First-principles data

Compound & Case & Method & Remark & Binding-energy shift of the P 2p photoemission peak from its position in the defect-free material [eV] & P 2p initial-state CLS vs. defect-free bulk [eV] & Final-state relaxation contribution to the P 2p BE shift from the perfect-lattice value [eV] \\
\hline
zinc-blende indium phosphide & N atom occupying a P lattice site, charge 0, atom: P with 4 In at 2.55 to 2.59 Å, 4.1 Å from the defect & r2SCAN ΔSCF & such values missed their lab check, which had only other elements; one k-point can split like atoms by about 0.3 eV & -0.01 & 0.00 & -0.01 \\